Calculated properties

Compound & Space group & Method & Result \\
\hline
rhombohedral K2Sn2O3 & R-3m & DFT-r2SCAN & valence-band hole effective mass within the ab plane 0.21 m_0; effective hole mass along the crystallographic c axis 0.42 m_0 \\
In2GaSn & P4/mmm & DFT-r2SCAN & ρλ figure of merit along the worst transport axis 8.29 ×10⁻¹⁶ Ω m² \\
tetragonal Ti$_5$IrPd$_4$ & P4/mmm, No. 123 & DFT-r2SCAN & V/N 15.4 A^3/atom \\
trigonal Sc$_3$RuIr$_2$ & P$\bar{3}$m1, No. 164 & DFT-r2SCAN & N(E$_F$) 0.39 per eV per atom \\